Crystal & Case & Method & Remark & r(Cl-Si) at the TS, bond formed [Å] & r(Si-F) at the TS, bond formed [Å] & Silicon-chlorine distance in the transition-state geometry, for the bond that breaks [Å] & Fluorine-silicon distance in the transition-state geometry, for the bond that breaks [Å] & Lower bound on the imaginary frequency of the transition state [1/cm] \\
\hline
amorphous SiO2 with 4.1 F per nm² & ligand transfer F* + SiCl3(CH3) → Cl* + SiFCl2(CH3), which hands Cl to a top Si atom (originally bonded to 3 O and 1 F), 1.45 nm² cell & r2SCAN+rVV10 & one patch of a glass that a learned potential made; the surface is metastable, as it has a lower form & 2.21 & 1.94 & 2.30 & 1.86 & 102 \\